First-principles data

rutile (titanium dioxide), neutral Ti vacancy, 24-atom cell, O-rich | DFT (r2SCAN) (remark: doubtful: it includes the strain energy of another functional's geometry) | formation enthalpy 5.93 eV
lithium manganese(III) oxide (No. 70), neutral Mn vacancy, 32-atom cell, from the pure elements | DFT (PBEsol) | formation enthalpy 1.97 eV
alpha-Bi₂O₅Se (No. 39), neutral O vacancy (site 4 of 6), 32-atom cell, from the pure elements | PBE+D3(BJ) | formation enthalpy 2.56 eV
Al8C3Si3 (P-1), neutral Si vacancy (8-fold site), 28-atom cell, from the pure elements | r2SCAN+rVV10 (remark: doubtful: it includes the strain energy of another functional's geometry) | formation enthalpy 0.09 eV
Mo₂ReS₈W (No. 25), neutral Re-on-Mo antisite (site 1 of 2), 24-atom cell, from the pure elements | vdW-DF-C09 (remark: doubtful: it includes the strain energy of another functional's geometry) | formation enthalpy 1.68 eV
HfZr2TiO8 (I-4), neutral O vacancy (3-fold site), 24-atom cell, from the pure elements | RPBE (remark: doubtful: it includes the strain energy of another functional's geometry) | formation enthalpy 5.33 eV
BiSbTe₃ (No. 12), neutral Te-on-Sb antisite, 30-atom cell, from the pure elements | r2SCAN+D3(BJ) (remark: doubtful: it includes the strain energy of another functional's geometry) | formation enthalpy 0.98 eV
MoS₈W₃ (No. 44), neutral S vacancy (site 1 of 4), 24-atom cell, from the pure elements | PBE+D3(BJ) | formation enthalpy 3.48 eV
PtS₂Se₂Ta (No. 164), neutral O interstitial defect, 24-atom cell, from the pure elements | PBE+D3(BJ) | formation enthalpy -0.23 eV
MoS₃SeW (No. 156), neutral Mo vacancy, 24-atom cell, from the pure elements | PBE+D3(BJ) | formation enthalpy 5.83 eV
ThCr2Si2 (I4/mmm), neutral Cr interstitial, 25-atom cell, from the pure elements | DFT (PBEsol) | formation enthalpy 3.13 eV
A15 trimolybdenum silicide (No. 223), neutral Si vacancy, 32-atom cell, Si-rich | PET-OMAD-S (machine-learned potential) | formation enthalpy 4.26 eV